{"formula": "Mo4BiLu7O24", "sg": "P2", "case": "temperature: 300, mass of: Bi, mass: 175.0", "xc": "Boltzmann equation in r2SCAN+U, with Bi's mass set to 175", "directionally averaged κL at 300 K from the r2SCAN+U phonon BTE with one element's mass altered [W m-1 K-1]": 2.31, "κL along the highest-κL direction with one element's mass modified (BTE, r²SCAN+U, 300 K) [W m-1 K-1]": 2.67, "smallest principal value of the lattice thermal conductivity tensor at 300 K from the Boltzmann transport equation with r²SCAN+U and a modified mass for one element [W m-1 K-1]": 2.05, "κL,max/κL,min at 300 K with the mass of one element modified (r²SCAN+U, BTE)": 1.31, "average isotopically pure lattice thermal conductivity at 300 K (BTE, r2SCAN+U, atomic mass of one element modified) [W m-1 K-1]": 2.31, "average frequency-normalised phonon broadening at 300 K from Boltzmann transport in r2SCAN+U with a modified mass for one element [%]": 3.06}
{"formula": "HgCsSb", "sg": "I4/mmm", "xc": "r2SCAN+rVV10", "volume per atom [Å^3/atom]": 55.4}
{"formula": "antiperovskite SnBa3O(210) surface", "sg": "Pm-3m", "xc": "r2SCAN+rVV10", "WF [eV]": 2.42}
{"formula": "VNbLaBaO6", "sg": "P-421m", "xc": "DFT-r2SCAN", "E_form [eV/atom]": -3.16}
{"formula": "AlScLa2O6", "sg": "P21/c", "xc": "DFT-HSE06", "calculated band-gap energy [eV]": 5.91}
{"formula": "Au2YSi2", "sg": "I4/mmm", "case": "spin-orbit: if heavy", "xc": "Eliashberg theory (on r2SCAN's linear response, with PBEsol's spin-orbit correction)", "Tc (isotropic Migdal–Eliashberg) [K]": 0.3, "anisotropic Migdal–Eliashberg critical temperature Tc (r²SCAN, SOC-corrected where applicable) [K]": 0.4, "EPC constant λ": 0.43, "α²F-weighted log-average phonon energy from r2SCAN, including any correction for SOC [meV]": 12.5, "γ (r2SCAN, with SOC correction if any) [mJ/(mol K²)]": 4.34, "r2SCAN London penetration depth λL in the clean limit, including any SOC correction [nm]": 48}
{"formula": "AgMg2GaS4", "sg": "I-42m", "xc": "DFT-r2SCAN", "modulus of elasticity in shear [GPa]": 21, "E [GPa]": 57}
{"formula": "MnAg2O3", "sg": "P41212", "xc": "r2SCAN+U", "largest atomic magnetic moment [Bohr magnetons]": 2.84, "magnetic polarization J [T]": 0.45, "energy gain of the FM state over the most stable alternative spin configuration [meV per magnetic atom]": 5}
{"formula": "Sn2Ba3O5S2", "sg": "I4/mmm", "xc": "a fit to the RPA's screening (on r2SCAN's bands)", "reciprocal screening length [Å⁻¹]": 1.35}
{"formula": "InGa2S3", "sg": "Pnnm", "xc": "DFT-HSE06", "calculated band-gap energy [eV]": 2.38}
{"formula": "KNa8V3O3S9", "sg": "Cc", "case": "temperature: 300", "xc": "Boltzmann equation in r2SCAN", "average frequency-normalised phonon linewidth at 300 K (Boltzmann transport, r2SCAN) [%]": 7.30, "off-diagonal share of the lattice thermal conductivity at 300 K from r2SCAN Boltzmann transport [%]": 38.73}
{"formula": "Gd2Ba6Te3O18", "sg": "I4/mmm", "xc": "DFT-HSE06", "calculated smallest direct gap [eV]": 4.82}
{"formula": "NaN3", "sg": "I4/mcm", "xc": "DFT-r2SCAN", "E_form [eV/atom]": -0.11, "lab value": "NaN3 (R-3m): formation enthalpy 0.057 eV/atom (298 K)"}
{"formula": "Mg2Cu3Al8Ge2", "sg": "I4/mmm", "case": "spin-orbit: if heavy", "xc": "phonons alone in r2SCAN, at 300 K", "resistivity due to phonon scattering at 300 K, calculated with the r2SCAN functional and any correction for spin-orbit interaction [μΩ cm]": 24.05, "conduction-electron mean free path at 300 K calculated with r2SCAN plus any correction for spin-orbit interaction [nm]": 9.6}
{"formula": "GaMgSiN3", "sg": "Cc", "xc": "DFT-r2SCAN", "modulus of elasticity in shear [GPa]": 112, "E [GPa]": 281}
{"formula": "Bi4Au3La3", "sg": "I-43d", "case": "temperature: 900, bands: hse06, carriers: holes, doping: 19", "xc": "r2SCAN's bands fitted to HSE06's (with spin-orbit coupling)", "bandgap of the input band structure (HSE06 with SOC) [eV]": 0.47}